Nb (Im-3m, no. 229), substitutional Ga atom / LAK + defect scattering theory / Δρ_0/c in the dilute limit 5.20 μΩ cm per at.%
gas-phase reaction LaCp3(NH2Me) → LaCp3 + MeNH2 / a collision-limit estimate on CCSD(T)//PBE0-D3(BJ) (remark: not checked against measurements) / upper bound on log10(k∞/s⁻¹) at 200 °C 8.2 / upper bound on log10(k∞/s⁻¹) at 300 °C 9.8 / upper bound on log10(k∞/s⁻¹) at 400 °C 11.0
methylated silica glass (SiCOH) with three Si atoms per methyl group (simulation cell Si30C10O55H30), reaction Si-O + H2O → Si-OH + H-O of one molecule with one Si-O bond, single typical site: bond length 1.62 Å, Si under attack with 4 O neighbors, departing O with 2 Si neighbors and a bond angle of 132° / r2SCAN on r2SCAN+rVV10 geometries (remark: not checked against measurements; the glass is a bond-switching model) / energy of the pre-reaction complex relative to the gas-phase molecule and the bare glass -0.34 eV
Mo3Al (Pm-3n, no. 223), free-standing 0.79 nm diameter [100] nanowire, 16-atom Al4Mo12 repeat unit / r2SCAN meta-GGA / proportion of bulk bonds up to 3.32 Å long missing from the unrelaxed as-cut structure 35 % / proportion of under-coordinated atoms in the unrelaxed, as-cut geometry 88 %
pseudomorphic Pt film on Al(100) / r2SCAN+rVV10 (remark: this method missed its lab check on wetting) / energy change per atom on transferring metal from its unstrained bulk to monolayer 1 (negative when it wets) -1.14 eV / layer 2 addition energy per atom, relative to the equilibrium bulk metal 0.51 eV / layer 3 addition energy per atom, relative to the equilibrium bulk metal 0.08 eV / first-monolayer wetting energy per unit area relative to the bulk metal (negative = wetting) -2.29 J/m^2 / E_b per atom at 1 ML vs. free atoms (positive = bound) 7.25 eV / overlayer-to-subsurface energy difference per atom, E_sub − E_surf, for the first ML capped by one substrate layer -0.44 eV
Ar + Tl system (two neutral atoms in free space), sign convention: + for a positive Tl end, state: lowest found / scalar-relativistic r2SCAN / dipole moment at a separation of 0.7 Å -1.70 D / dipole moment at a separation of 0.8 Å -0.86 D / dipole moment at a separation of 0.9 Å -1.07 D / dipole moment at a separation of 1 Å -1.69 D / dipole moment at a separation of 1.1 Å -2.46 D / dipole moment at a separation of 1.2 Å -3.21 D
loss of one H atom from adsorbed CH3NH2 to the surface, forming CH3NH* and H*, on Si-terminated TaSi2(10-12) / rev-vdW-DF2 (remark: not checked against measurements) / ΔE_r (each adsorbed species calculated separately) -0.74 eV
Si0.5Ge0.5(100)-(2×1), with one H on each dimer atom, after replacing 3.3 H per nm² by Cl, periodic surface cell, 1.23 nm² in area / HSE06//r2SCAN+rVV10 (remark: one random arrangement of the alloy; r2SCAN+rVV10 missed its lab check on level shifts) / vacuum-referenced valence-band maximum (VBM) of the slab -5.93 eV / conduction band edge position of the slab vs. vacuum -4.15 eV
reaction Al(hfac)(CH3)* → Al(CH3)* + hfac* on Rh(111), hfac: hexafluoroacetylacetonate / RPBE//rev-vdW-DF2 (remark: this method puts whole depositions too far uphill) / ΔE_r (each adsorbed species calculated separately) 0.97 eV
Zn+Ti co-substituted GaN in the zinc blende structure (cation site fractions: Zn 25%, Ti 25%), fully relaxed Ga24Zn12Ti12N48 supercell, one special quasi-random structure / r2SCAN+rVV10 / effective coordination number of nitrogen 3.9 / average bond length of N 1.955 Å
amorphous form of InGaZnO4, Zn atom (bonded to 4 O at 1.96 to 2.11 Å), pristine, quenched model 2 / r2SCAN with semicore states (remark: such values missed their lab check; a learned potential made the glass) / ⁶⁷Zn NMR quadrupolar coupling parameter C_Q 18.4 MHz
unsupported 6-cation-layer ZrO2 (001) slab cleaved from the monoclinic P21/c phase, peroxide-type oxygen adsorption on both sides, 1 O per side per 27 Å² cell / PBEsol on r2SCAN+rVV10 geometries (remark: not checked against measurements) / surface formation energy (mean of both faces, relative to the crystal and free O2 at 0 K) 1.51 J/m^2 / relative energy (references: bulk monoclinic P21/c and free O2, 0 K) 422.3 meV per cation / energy to add oxygen from O2 to the adsorbate-free film as peroxide, per added atom (negative if downhill) -0.058 eV / absolute difference in E_vac between the top and bottom surfaces 0.01 eV